First-principles data

Compound & System & Theory & Remark & Result \\
\hline
O-site N in amorphous In-Zn mixed oxide ([In]:[Zn] = 5:1) & Fermi level at the conduction band minimum, against ½N2 and ½O2 & HSE & a learned potential made the glass; not checked against measurements, and a related check on crystals missed; a single hole may be bound too weakly & standard deviation of the defect formation energy across sites (q = 0) 0.24 eV \\
interstitial oxygen in amorphous indium gallium zinc oxide (In:Ga:Zn = 2:1:2) & Fermi level at the conduction band minimum, against ½O2 & r²SCAN & a learned potential made the glass; not checked against measurements, and a related check on crystals missed & standard deviation of the defect formation energy across sites (q = 0) 0.18 eV; standard deviation of the defect formation energy across sites (q = -2) 0.32 eV \\
O-vacancy defect in an a-In-Ga-O film composition of In:Ga = 2:1 (atomic) & Fermi level at the conduction band minimum, against ½O2 & HSE & a learned potential made the glass; not checked against measurements; some of its traps are shallow in r2SCAN, and may ionise in a larger cell & standard deviation of the defect formation energy across sites (q = 0) 0.46 eV \\
O vacancy that has trapped two H in amorphous In$_{2}$O$_{3}$ & Fermi level at the conduction band minimum, against ½O2 and ½H2 & HSE06 (relaxed in HSE06) & a learned potential made the glass; not checked against measurements & standard deviation of the defect formation energy across sites (q = +2) 0.32 eV; standard deviation of the defect formation energy across sites (q = 0) 0.54 eV \\
a-In-Zn-O (In:Zn = 1:3) containing an H_i defect & Fermi level at the conduction band minimum, against ½H2 & HSE06 (relaxed in HSE06) & a learned potential made the glass; not checked against measurements & standard deviation of the defect formation energy across sites (q = +1) 0.19 eV \\
single H atom trapped in an O vacancy in low-density amorphous InGaZnO$_{4}$ (5.53 g cm⁻³) & Fermi level at the conduction band minimum, against ½O2 and ½H2 & HISS & a learned potential made the glass; not checked against measurements & standard deviation of the defect formation energy across sites (q = +1) 0.42 eV \\
nitrogen substituting for oxygen in amorphous indium gallium zinc oxide (In:Ga:Zn = 1:2:1) & Fermi level at the conduction band minimum, against ½N2 and ½O2 & DD-PBE0 & a learned potential made the glass; not checked against measurements, and a related check on crystals missed & standard deviation of the defect formation energy across sites (q = +1) 0.57 eV; standard deviation of the defect formation energy across sites (q = -1) 0.32 eV \\
Cl on O's site in amorphous In-Ga-Zn oxide (In:Ga:Zn = 1:1:2) & Fermi level at the conduction band minimum, against ½Cl2 and ½O2 & HSE06 (relaxed in HSE06) & a learned potential made the glass; not checked against measurements; some of its traps are shallow in r2SCAN, and may ionise in a larger cell & standard deviation of the defect formation energy across sites (q = -1) 1.18 eV \\
interstitial oxygen in amorphous indium gallium zinc oxide (In:Ga:Zn = 1:3:6) & Fermi level at the conduction band minimum, against ½O2 & HSE06 (relaxed in HSE06) & a learned potential made the glass; not checked against measurements, and a related check on crystals missed & standard deviation of the defect formation energy across sites (q = 0) 0.23 eV; standard deviation of the defect formation energy across sites (q = -1) 0.25 eV; standard deviation of the defect formation energy across sites (q = -2) 0.31 eV \\
nitrogen substituting for oxygen in amorphous indium gallium zinc oxide (In:Ga:Zn = 10:1:1) & Fermi level at the conduction band minimum, against ½N2 and ½O2 & HISS & a learned potential made the glass; not checked against measurements, and a related check on crystals missed & standard deviation of the defect formation energy across sites (q = +1) 0.47 eV; standard deviation of the defect formation energy across sites (q = -1) 0.32 eV \\
fluorine substituting for oxygen in amorphous indium gallium zinc oxide (In:Ga:Zn = 2:2:1) & Fermi level at the conduction band minimum, against ½F2 and ½O2 & HSE & a learned potential made the glass; not checked against measurements; some sites trap no further electrons & standard deviation of the defect formation energy across sites (q = +1) 0.26 eV \\
interstitial hydrogen in amorphous indium gallium zinc oxide (In:Ga:Zn = 5:1:6) & Fermi level at the conduction band minimum, against ½H2 & HISS & a learned potential made the glass; not checked against measurements & standard deviation of the defect formation energy across sites (q = +1) 0.23 eV; std. dev. of ΔE$_{f}$ among defect sites (charge state -1, only hydride sites kept at -1) 0.32 eV \\
interstitial hydrogen in amorphous indium gallium zinc oxide (In:Ga:Zn = 1:3:2) & Fermi level at the conduction band minimum, against ½H2 & HISS & a learned potential made the glass; not checked against measurements & standard deviation of the defect formation energy across sites (q = +1) 0.24 eV; std. dev. of ΔE$_{f}$ among defect sites (charge state -1, only hydride sites kept at -1) 0.28 eV \\
V_OH defect (one H inside an O vacancy) in a-In-Ga-Zn-O with In:Ga:Zn = 3:2:1 & Fermi level at the conduction band minimum, against ½O2 and ½H2 & HISS & a learned potential made the glass; not checked against measurements; some of its traps are shallow in r2SCAN, and may ionise in a larger cell & standard deviation of the defect formation energy across sites (q = -1) 0.49 eV \\
a-In-Zn-O (In:Zn = 2:1) containing an Cl_i defect & Fermi level at the conduction band minimum, against ½Cl2 & HISS & a learned potential made the glass; not checked against measurements & standard deviation of the defect formation energy across sites (q = -1) 0.36 eV \\
a-In-Ga-O (In:Ga = 1:1) containing an F_i defect & Fermi level at the conduction band minimum, against ½F2 & HSE06 (relaxed in HSE06) & a learned potential made the glass; not checked against measurements & standard deviation of the defect formation energy across sites (q = -1) 0.15 eV \\
interstitial hydrogen in amorphous indium gallium zinc oxide (In:Ga:Zn = 3:1:2) & Fermi level at the conduction band minimum, against ½H2 & HSE06 (relaxed in HSE06) & a learned potential made the glass; not checked against measurements; some of its traps are shallow in r2SCAN, and may ionise in a larger cell & standard deviation of the defect formation energy across sites (q = -1) 0.49 eV \\
interstitial oxygen in amorphous indium gallium zinc oxide (In:Ga:Zn = 5:1:3) & Fermi level at the conduction band minimum, against ½O2 & HSE06 (relaxed in HSE06) & a learned potential made the glass; not checked against measurements, and a related check on crystals missed & standard deviation of the defect formation energy across sites (q = 0) 0.22 eV; standard deviation of the defect formation energy across sites (q = -1) 0.25 eV; standard deviation of the defect formation energy across sites (q = -2) 0.42 eV \\
a-In-Ga-O (In:Ga = 3:1) containing an O_i defect & Fermi level at the conduction band minimum, against ½O2 & HSE06 (relaxed in HSE06) & a learned potential made the glass; not checked against measurements, and a related check on crystals missed & standard deviation of the defect formation energy across sites (q = 0) 0.14 eV; standard deviation of the defect formation energy across sites (q = -1) 0.23 eV; standard deviation of the defect formation energy across sites (q = -2) 0.31 eV \\
interstitial chlorine in amorphous indium gallium zinc oxide (In:Ga:Zn = 4:2:3) & Fermi level at the conduction band minimum, against ½Cl2 & DD-PBE0 & a learned potential made the glass; not checked against measurements & standard deviation of the defect formation energy across sites (q = -1) 0.48 eV \\
O-site Cl in amorphous In-Ga mixed oxide ([In]:[Ga] = 1:2) & Fermi level at the conduction band minimum, against ½Cl2 and ½O2 & r²SCAN & a learned potential made the glass; not checked against measurements & standard deviation of the defect formation energy across sites (q = +1) 0.68 eV \\
nitrogen substituting for oxygen in amorphous indium gallium zinc oxide (In:Ga:Zn = 2:3:1) & Fermi level at the conduction band minimum, against ½N2 and ½O2 & HISS & a learned potential made the glass; not checked against measurements, and a related check on crystals missed; a single hole may be bound too weakly & standard deviation of the defect formation energy across sites (q = 0) 0.21 eV \\
O-site N in amorphous In-Zn mixed oxide ([In]:[Zn] = 1:5) & Fermi level at the conduction band minimum, against ½N2 and ½O2 & HSE06 (relaxed in HSE06) & a learned potential made the glass; not checked against measurements, and a related check on crystals missed & standard deviation of the defect formation energy across sites (q = +1) 0.39 eV; standard deviation of the defect formation energy across sites (q = 0) 0.13 eV; standard deviation of the defect formation energy across sites (q = -1) 0.22 eV \\
interstitial chlorine in amorphous indium gallium zinc oxide (In:Ga:Zn = 1:1:4) & Fermi level at the conduction band minimum, against ½Cl2 & DD-PBE0 & a learned potential made the glass; not checked against measurements & standard deviation of the defect formation energy across sites (q = -1) 0.28 eV \\
O-site Cl in amorphous In-Zn mixed oxide ([In]:[Zn] = 1:1) & Fermi level at the conduction band minimum, against ½Cl2 and ½O2 & r²SCAN & a learned potential made the glass; not checked against measurements; some sites trap no further electrons & standard deviation of the defect formation energy across sites (q = +1) 0.31 eV \\
single H trapped at an O vacancy in amorphous Ga–Zn–O with an Ga:Zn cation ratio of 1:2 & Fermi level at the conduction band minimum, against ½O2 and ½H2 & HSE & a learned potential made the glass; not checked against measurements & standard deviation of the defect formation energy across sites (q = +1) 0.34 eV \\
single H trapped at an O vacancy in amorphous Ga–Zn–O with an Ga:Zn cation ratio of 1:1 & Fermi level at the conduction band minimum, against ½O2 and ½H2 & HSE06 (relaxed in HSE06) & a learned potential made the glass; not checked against measurements & standard deviation of the defect formation energy across sites (q = +1) 0.38 eV \\